According to SCAN, CsHgInCl6 in P312 (remark: doubtful) has a hole mass (harmonic mean over directions) of 4.590 m_e.
According to rev-vdW-DF2, Mo2O2ICl7 in P1 (at 0.5 GPa) (remark: doubtful) has a hole mass (harmonic mean over directions) of 2.009 m_e.
According to rVV10, XeC2O4F2 in C2/m (at 3 GPa) (remark: doubtful) has a hole mass (harmonic mean over directions) of 3.023 m_e.
According to DFT (PBEsol), Ta3N5 (tantalum(V) nitride) in Cmcm (applied [001]–[010] shear of +2.25%) has a hole mass (harmonic mean over directions) of 0.536 m_e, an energy relative to the unstrained cell of 2.470 meV/atom and a shear stress of 2.770 GPa.
According to DFT-LDA, Na3AuS2 in R32 (using the Ag3AuS2 cell parameters) has a hole mass (harmonic mean over directions) of 1.177 m_e.
According to r2SCAN meta-GGA, NaBaLaBr6 in P3 (remark: doubtful) has a hole mass (harmonic mean over directions) of 0.916 m_e.
According to SCAN, Li2TlAsS4 in I-42m ((100) plane strained biaxially by +1.5%, remaining dimensions unchanged) (remark: doubtful) has a hole mass (harmonic mean over directions) of 0.571 m_e.
At the DFT (PBEsol) level, NaAg3HfTe4 in P-43m shows a hole mass (harmonic mean over directions) of 0.458 m_e, a shear modulus (Hill average) of 5.23 GPa, a Young's modulus (Hill average) of 14.89 GPa, an elastic constant C11 of 47.69 GPa and an elastic constant C12 of 25.57 GPa.
At the r2SCAN meta-GGA level, C6H8O4 in P1 (4 GPa) (remark: doubtful: the cell's symmetry or starting geometry may have kept it from a lower structure) shows a hole mass (harmonic mean over directions) of 4.298 m_e.
At the r²SCAN+D3(BJ) level, BiNS2F6 in Cmmm (+2.25% shear strain between [100] and [010]) (remark: doubtful) shows a hole mass (harmonic mean over directions) of 1.155 m_e.
According to DFT (PBEsol), Al2TaNbO8 in Cm (-1% equibiaxial strain in (100)) has a hole mass (harmonic mean over directions) of 2.823 m_e, an energy relative to the unstrained cell of 2.722 meV/atom and a mean in-plane stress, positive in tension of -3.472 GPa.
According to sX-LDA, Cs2NiBrCl5 in I4mm (-1.2% equibiaxial strain in (001)) (remark: doubtful) has a hole mass (harmonic mean over directions) of 1.896 m_e.
According to DFT (PBEsol), HfTiNi2Si2 in R3m (-1.5% equibiaxial strain in (0001)) has a hole mass (harmonic mean over directions) of 0.921 m_e, an energy relative to the unstrained cell of 7.263 meV/atom and a mean in-plane stress, positive in tension of -5.197 GPa.
According to GLLB-SC, Ba3SSe2 in Immm (applied [001]–[100] shear of +3%) has a hole mass (harmonic mean over directions) of 0.615 m_e.
At the DFT (PBEsol) level, SiSeO in P31 shows a hole mass (harmonic mean over directions) of 0.906 m_e, a shear modulus (Hill average) of 26.12 GPa, a Young's modulus (Hill average) of 64.82 GPa, an elastic constant C11 of 66.00 GPa and an elastic constant C12 of 23.75 GPa.
According to r2SCAN meta-GGA, Ba3Hf2Se7 in I4/mmm has a hole mass (harmonic mean over directions) of 0.678 m_e.
According to DFT-LDA, Cd2As2O7 (cadmium pyroarsenate) in P-1 (using the Mg2As2O7 cell parameters) has a hole mass (harmonic mean over directions) of 2.076 m_e.
At the r2SCAN meta-GGA level, HfZrMo4O16 in C2 (remark: doubtful) shows a hole mass (harmonic mean over directions) of 2.101 m_e.
According to r2SCAN meta-GGA, Pb2SnTi3O9 in P4/mmm has a hole mass (harmonic mean over directions) of 0.473 m_e.
At the DFT (PBEsol) level, Fr2NiH4 in I4/mmm (using the Fr2PtH4 cell parameters) (remark: doubtful) shows a hole mass (harmonic mean over directions) of 6.798 m_e.
At the optB88-vdW level, PbZrF6 (lead hexafluorozirconate) in Cmme shows a hole mass (harmonic mean over directions) of 0.910 m_e.
At the MS-B86bl level, ReO3-type tungsten trioxide (5 GPa) (remark: doubtful) shows a hole mass (harmonic mean over directions) of 1.672 m_e.
At the mBJ level, BaMg2O3 in Immm shows a hole mass (harmonic mean over directions) of 1.116 m_e.
At the HSE06 hybrid DFT level, PbSrAsSbO6 in F-43m (remark: doubtful) shows a hole mass (harmonic mean over directions) of 0.584 m_e.